Simulation summary

compound & space group & case & functional & remark & result \\
\hline
CdGa7Al7PbAs16 & C2 & pair: Cd Ga & a learned potential & - & lowest energy to swap two atoms with a machine-learned force field (MLFF-optimized cells, not reoptimized by DFT) -0.09 eV; ΔE of the lowest-energy other atomic arrangement vs. the reference crystal by machine-learning force field (minimal cells, or any cell if clearly more stable than the reference, MLFF-relaxed and not DFT-relaxed) -2 meV atom⁻¹ \\
CsHf2S4 & P21/m & - & r2SCAN & - & shear modulus 20 GPa; E-modulus 52 GPa \\
In3AsSe3 & R3m & - & r2SCAN+rVV10 & - & computed electronic band gap 1.0 eV \\
ThMn2Pt3Sb3 & Imm2 & (110) facet & r2SCAN & - & work function 4.3 eV \\
Ca23HgSb8(BO3)8 & P3m1 & - & r2SCANh & - & formation energy -2.6 eV/atom \\
Hg3Ga2S6 & P31 & treated as non-magnetic & r2SCAN & - & average volume per atom 24 A^3/atom \\
CsNb3SnSb2 & P-3m1 & - & r2SCAN+rVV10 & - & average volume per atom 27 A^3/atom \\
Nb3Ag & Pm-3n & - & r2SCAN & - & formation energy 0.2 eV/atom \\
CoGa5(BO3)6 & P321 & - & r2SCAN & - & computed electronic band gap 1.8 eV \\
Zr3Au2N2 & P63/mmc & (0001) facet & r2SCAN & - & specific surface energy 1.1 J m⁻² \\
D023 Pd3Tl & - & B_i defect & r2SCAN & - & E_bind (single B interstitial) 0.97 eV; V(host + one B atom) − V(host) 9.2 Å3; B-induced change in net cell magnetic moment (one atom added) 0.00 Bohr magnetons \\
Mg8Ni7ZnBi8 & F-43m & (111) surface & r2SCAN & on the Mg side of (111), next to Mg and Ni & final-state energy for H2 dissociation onto adjacent sites (r2SCAN) -0.75 eV \\
Ta3Ni11Te2 & I4/mmm & - & r2SCAN & - & compression modulus 70 GPa \\
Sc3NbN4 & P63/mmc & - & r2SCAN & - & average volume per atom 11 A^3/atom \\
Hf3Pt & Pm-3n & - & r2SCAN & - & total magnetic moment per atom 0.0 Bohr magnetons per atom \\
Pt5Au3Zn4 & P2/m & (001) surface & RPBE & - & ΔE_H (RPBE) -0.10 eV; ΔE_S (RPBE) -0.14 eV; RPBE adsorption energy difference E_ads(H) − E_ads(S) 0.04 eV \\